First-principles data

tetragonal Cd3TiRh4 in P4/mmm, no. 123 by HSE => softest optical mode frequency at q = 0 (negative if unstable) 68.50 cm-1